Computed values

When MnPtCo3Ni3 [No. 38] (+1.5% biaxial strain in the (010) plane) is calculated with PBEsol, the magnetic moment is 1.27 μ_B/atom.
We ran r2SCAN on Sr2Pd2TeSeO12 [C2] and found that its enthalpy of formation is -1.41 eV per atom.